Q: What does r²SCAN give for rhombohedral Mg3 O1 Sc6 (R3̄m)?
A: The average Sc Bader charge is 0.39 e and the average O Bader charge is -1.63 e.